Calculated properties

We ran HSE06 hybrid DFT on hexagonal AlCu (P6/mmm, no. 191) (-1.2% uniaxial strain along [1-100]) and found that its calculated VBM–CBM gap is 0.00 eV. Experiment gives unstrained AlCu (body-centered orthorhombic) a band gap of 0 eV (metallic, no gap).
When monoclinic SrBi$_{2}$O$_{4}$ (C2/m, no. 12) (+2% uniaxial strain along [001]) is calculated with HSE06+D3(BJ), the calculated VBM–CBM gap is 3.75 eV.
When trigonal SrCa$_{2}$As$_{2}$ (P$\bar{3}$m1, no. 164) (+1.2% biaxial strain in the (0001) plane) is calculated with r²SCAN+D3(BJ)-ATM (remark: without LO-TO splitting), the highest Γ-point phonon frequency is 216 cm-1.
When trigonal Cu$_{3}$Rh$_{2}$Pt (P3m1, no. 156) is calculated with DFT-LDA, the mean atomic volume is 12.6 Å^3/atom.